K5SbO5 (C2)
functional: r2SCAN
average Bader charge of K: 0.82 e
average Bader charge of Sb: 2.79 e
average Bader charge of O: -1.37 e